Computed values

HfO2 (Pca21), Mg on Hf's site next to Mg on Hf's site, charge -1, spin 1/2, about C1 symmetry, nucleus: Hf with 7 O at 2.04 to 2.50 Å, 3.25 Å from the atom with the most spin | r2SCAN on HSE06 geometries (remark: this charge is never the stable one; the electron may be partly the host's own; the isotropic part lacks core polarization) | A_iso(¹⁷⁷Hf): -1.74 MHz | ¹⁷⁷Hf dipolar HFC A_dip (A∥ = A_iso + 2A_dip): 2.18 MHz